Simulation summary

DFT (r2SCAN) predicts that tetragonal Pt2Ag3 (space group I4/mmm) has a lattice parameter a of 2.798 angstrom, a cell parameter along the c axis of 20.83 angstrom, a theoretical density of 14.53 g cm⁻³, a ⟨dNN⟩ of 2.798 angstrom and a separation of the closest pair of atoms of 2.798 angstrom.
DFT (LDA) predicts that a sheet of rhombohedral YHBrI (space group R3m) (3 layers) (remark: doubtful) has a VBM depth below vacuum of 6.5 eV.
DFT (r2SCAN) predicts that Ru(Ir) in cubic MgIrCuAl (space group F-43m) (1 in 8) (remark: doubtful) has a N(E) within ~0.4 eV of EF of 0.354 states/eV per atom.
WC predicts that neutral P(i) in monoclinic In2GaAlP4 (space group Pm) (32-atom cell) has a calculated widest band gap in the vicinity of the Fermi level of 0.760 eV and a calculated E_LUMO − E_HOMO of 0.000 eV. In the lab, undoped Al0.25Ga0.25In0.5P (alloy, F-43m) shows a band gap of 2.25 eV (disordered alloy, at direct-indirect crossover composition).
PET-MAD-S 1.6 (machine-learned potential) predicts that orthorhombic CuZn3Ga (space group Cmcm) (remark: without LO-TO splitting) has a highest optical phonon frequency at Γ of 229 cm⁻¹.
DFT (r2SCAN) gives the (100) surface of AcOCl (space group P4/nmm) (10.5 Å film) an electron affinity (EA) of 1.0 eV.
DFT (r2SCAN) predicts that Zn(Ga) in tetragonal AuCu2GaTe4 (space group I-42m) (1 in 4) has an energy of substitution of 0.4 eV.
r2SCAN+D3(BJ)-ATM gives a (11-20)-oriented surface of rhombohedral YAlCO (space group R-3m) (5.2 Å film) an electron affinity (EA) of 2.8 eV.
mBEEF gives a (010)-oriented surface of orthorhombic Sc2HfNiCu2Al3 (space group Amm2) (17.9 Å film) (remark: doubtful: it includes the strain energy of another functional's geometry) a surface energy per unit area of 1.7 J/m².
DFT (LDA) predicts that a (111)-oriented surface of cubic Mg6In2N (space group Fm-3m) (15.3 Å film) (remark: doubtful: it includes the strain energy of another functional's geometry) has a surface energy per unit area of 0.7 J/m².
rVV10 gives a sheet of trigonal FePd2O6 (space group P-31m) (3 layers) (remark: doubtful) a cleavage energy of 0.5 J/m².
hybrid DFT (HSE06) predicts that P(N) (site 2 of 2) in trigonal Hf2Ti3N4 (space group P-3m1) (1 in 16) has a N(E) within ~0.4 eV of EF of 0.288 states/eV per atom.
hybrid DFT (HSE06) gives a (110)-oriented surface of cubic Mg2AuAg (space group Fm-3m) (4.6 Å film) (remark: doubtful: it includes the strain energy of another functional's geometry) a surface energy per unit area of 0.9 J/m².
DFT (r2SCAN) predicts that a (110)-oriented surface of cubic TiTaMnIr (space group F-43m) (8.7 Å film) (remark: doubtful) has a magnetization M of 0.2 μB per atom.
r2SCAN+SOC gives a (100)-oriented surface of orthorhombic LaPtGa2Al (space group Imm2) (4.3 Å film) a N(E) within ~0.2 eV of EF of 0.855 states/eV per atom.
hybrid DFT (HSE06) gives a (100)-oriented surface of monoclinic In5P3Sb2 (space group C2) (19.4 Å film) a calculated direct gap Eg,dir of 1.301 eV.
hybrid DFT (HSE06) gives neutral In(As) (next to 3 Ga and 1 In) in monoclinic InGa3N2As2 (space group Pm) (32-atom cell) a N(E) within ~0.4 eV of EF of 0.147 states/eV per atom.
r2SCAN+rVV10 predicts that trigonal Co2NiTe6 (space group P-31m) has an average volume per atom of 23 Å³ per atom.
hybrid DFT (HSE06) gives neutral Vac(O) in tetragonal LaNi2O4 (space group I41/a) (28-atom cell, from the pure elements) (remark: doubtful: it includes the strain energy of another functional's geometry) a defect formation enthalpy ΔHf of 1.8 eV.
PBEsol+D3(BJ) predicts that Mg2Zn3Al2 (space group C2/m) has a N(E) within ~0.2 eV of EF of 0.308 states/eV per atom.
hybrid DFT (HSE06) gives the (100) surface of Hf2TiN3 (space group P21/m) (10.8 Å film) an E_vac − EF of 4.0 eV.
optPBE-vdW predicts that Fe(Co) in tetragonal CaCo2SiP (space group I4mm) (1 in 10) (remark: doubtful: it includes the strain energy of another functional's geometry) has an energy of substitution of 0.1 eV.
PET-MAD-S 1.6 (machine-learned potential) predicts that a (10-10)-oriented surface of trigonal RuCu2Al6 (space group P-3m1) (10.5 Å film) has a surface energy per unit area of 1.7 J/m².
DFT (r2SCAN) predicts that a (100)-oriented surface of orthorhombic In2Ga3As3Sb2 (space group Imm2) (8.5 Å film) has a ⟨dNN⟩ of 2.523 angstrom, a z_max − z_min of the slab's atomic positions of 7.211 angstrom and a separation of the closest pair of atoms of 2.425 angstrom.